{"compound": "BH3 adsorbed on bare cubic TaN(100), distorted", "system": "coverage 0.65 per nm², intact", "method": "r²SCAN+rVV10", "remark": "the thin slab distorts; the surface is metastable, as it has a lower form", "shortest B_ads–Ta_surf bond distance [angstrom]": 2.57, "shortest H_ads–Ta_surf bond distance [angstrom]": 2.01, "shortest B_ads–N_surf bond distance [angstrom]": 1.50, "largest change in d(B–H) from the free to the adsorbed molecule [angstrom]": 0.122}